Simulation summary

thallium manganese tin fluoride Tl$_4$MnSnF$_{12}$ (R$\bar{3}$m, #166), pressurized to 4 GPa by DFT-r2SCAN → magnetic moment 0.17 μ_B/atom
gold oxide AuO (P2$_1$/c, #14) by DFT-r2SCAN → mean atomic volume 14.8 Å³/atom
CsRbCu$_2$SbP (P$\bar{3}$m1, #164) by PET-OMat-S (machine-learned potential) → enthalpy of formation -0.10 eV atom⁻¹
intermetallic Pt$_5$Ag (P$\bar{6}$2m, #189) by DFT-r2SCAN → calculated band-gap energy 0.00 eV
C$_5$H$_{13}$Cl$_3$N$_2$Zn (P2$_1$, #4) by optB88-vdW → calculated band-gap energy 5.24 eV
CdHg$_3$Se$_2$Te$_2$ (Cmm2, #35) by PET-MAD-S 1.6+D3(BJ) (machine-learned potential) → enthalpy of formation -0.31 eV atom⁻¹
intermetallic VCo$_2$Pb (Fm$\bar{3}$m, #225) by DFT-PBEsol → softest optical mode frequency at q = 0 (negative if unstable) 177.1 cm⁻¹
intermetallic Y$_8$CoAg$_2$ (C2/m, #12), under uniaxial strain of +0.75% in the [001] direction by DFT-r2SCAN → mean atomic volume 26.9 Å³/atom
CaNb2Se6 (C2/m) by DFT-PBEsol → CBM effective mass 0.99 m₀
NiZnC4N4 (P42/mcm) by DFT-PBEsol → calculated minimum direct band gap 3.268 eV
intermetallic Sc$_2$TaCo (Imm2, #44), (010) in-plane biaxial strain of -1% by DFT-HSE06 → mean atomic volume 17.9 Å³/atom
intermetallic MnFe$_2$Ga (P4/mmm, #123) by DFT-PBEsol (remark: not the ground state) → ρ$_{calc}$ 8.339 g/cm³, avg. NN distance r$_{NN}$ 2.487 angstrom, lattice constant a 3.517 angstrom, c-axis length 7.612 angstrom, average Fe-site bond length (12 nearest neighbors) 2.556 angstrom
hafnium zirconium selenide HfZr$_2$Se$_6$ (P$\bar{3}$1c, #163), (0001) in-plane biaxial strain of +2% by HSE12s → calculated band-gap energy 1.08 eV
lanthanum copper sulfide La$_2$Cu$_2$S$_5$ (P4$_2$/m, #84) by DFT-r2SCAN → ρ$_{calc}$ 4.694 g/cm³, avg. NN distance r$_{NN}$ 2.500 angstrom, lattice constant a 7.803 angstrom, c-axis length 6.569 angstrom, mean first-shell distance ⟨R⟩ for the S site 2.505 angstrom
diarsenic triselenide (P$\bar{3}$m1, #164) by vdW-DF3-opt2 → elastic constant C$_{33}$ 48.01 GPa, elastic constant C$_{44}$ 8.77 GPa, Voigt-Reuss-Hill Poisson ratio ν$_{VRH}$ 0.293 [experimental value: As2Se3 (amorphous): Poisson's ratio 0.294 (298 K)]
MnPd4Cu (P-1) by DFT-PBEsol → calculated band-gap energy 0.00 eV
WMoS$_3$Se, two-dimensional crystal, uniaxially strained in-plane by -2%, normal to a shortest lattice vector by DFT-HSE06 (remark: doubtful) → conduction band minimum below the vacuum level 4.02 eV
CdHg$_3$S$_2$TeSe (Imm2, #44), ordered Imm2 structure with 50% unlike-atom pairs by Stillinger-Weber (force field) → energy relative to the Amm2 ordering -11.18 meV per atom
WNb2S6 (P-6m2), at 0.5 GPa by mTASK → DOS within ~0.2 eV of E$_F$ 0.539 states/eV per atom
monoclinic Pb₃SnSeSTe₂ (Cm, No. 8) by SevenNet-0 (machine-learned potential) → mean atomic volume 31.5 Å³/atom
RuCo2Ni (Cm), +4.5% biaxial strain in the (010) plane, other dimensions held by DFT-PBEsol → calculated band-gap energy 0.00 eV
Ti$_4$Se$_7$Te (P3m1, #156) by optB88-vdW (remark: doubtful: it includes the strain energy of another functional's geometry) → enthalpy of formation -1.12 eV atom⁻¹
cadmium zinc oxide CdZn$_7$O$_8$ (P3m1, #156), (11$\bar{2}$0) in-plane biaxial strain of -1% by DFT-HSE06 → lattice constant a 3.276 angstrom, c-axis length 21.19 angstrom, ρ$_{calc}$ 5.827 g/cm³, avg. NN distance r$_{NN}$ 1.986 angstrom, minimum distance from Zn to its nearest neighbors 1.964 angstrom, maximum first-shell bond length around zinc 1.995 angstrom
intermetallic MgMnCu$_4$Zn$_2$ (P4/mmm, #123) by DFT-r2SCAN → reflectivity R(λ = 589 nm) 73.89 %, RI at 589 nm 1.479, optical extinction coefficient at a wavelength of 589 nm 4.064, RI at 193 nm 0.917, optical extinction coefficient at a wavelength of 193 nm 1.831